DFT results

compound, space group, system, functional, remark, surface formation energy [J/m^2]
ThAsS, P4/nmm, "(100) surface, slab thickness = 4.0 Å", HSE06, doubtful: it includes the strain energy of another functional's geometry, 0.9
Zr₄Ag, I4/m, "(110) surface, slab thickness = 15.1 Å", r²SCAN, -, 2.2
K₃F₂Br, Immm, "(100) surface, slab thickness = 8.5 Å", WC, -, 0.3
LaAgCu, C2/m, "(001) surface, slab thickness = 11.5 Å", HSEsol, doubtful: it includes the strain energy of another functional's geometry, 1.0